First-principles data

Crystal  Symmetry  Case  Functional  Result
Al2Ge2O7  C2/c  (111) surface  r2SCAN+rVV10  surface energy σ 1.6 J m-2
orthorhombic calcium titanium oxide  Pnma  -  the study of doping limits (r2SCAN, against HSE06's band edges)  n-type pinning energy below the CBM -1.00 eV